Calculated properties

We ran GGA-PBEsol on iridium cluster (n = 6) on a bare alpha-phase Al2O3(0001) substrate (before reaction with the surface) (remark: the same calculation in r2SCAN+rVV10 missed its lab check; the flat form isn't level) and found that its energy of the heaped or upright form less the flat-lying form is -0.08 eV.
When a cluster of 2 Pt atoms on Ru(0001) precovered with 0.25 ML of O at hcp sites in a (2×2) pattern (before reaction with the surface) is calculated with RPBE (remark: the same calculation in r2SCAN+rVV10 missed its lab check; rests on an intact structure that is metastable against reacting with the surface), the energy of the heaped or upright form less the flat-lying form is 1.72 eV.
We ran rev-vdW-DF2 on a 4-atom Co cluster on CH3-terminated Si(111), with one CH3 per top-layer Si atom (before reaction with the surface) (remark: the same calculation in r2SCAN+rVV10 missed its lab check; may include a change of the surface itself; an atom lies within the surface; rests on an intact structure that is metastable against reacting with the surface; the flat form isn't level) and found that its energy of the heaped or upright form less the flat-lying form is 0.68 eV.
When Ag_5 on TiN(111):O, with O in all sites of the next N layer (before reaction with the surface) is calculated with r2SCAN+rVV10 (remark: this method missed its lab check; the flat form may be barely stable, or a saddle; an idealized termination; the flat form isn't level), the energy of the heaped or upright form less the flat-lying form is -0.35 eV.